Calculated properties

Within r²SCAN, NbCr₂GaC₂ [P6₃/mmc] is found to have a largest site-resolved magnetic moment of 1.88 μ_B, a spontaneous magnetization of 0.65 T, a magnitude of the spin polarization at the Fermi level of 15 % and an energy of the lowest non-ferromagnetic order relative to the ferromagnetic state of 56 meV per magnetic atom.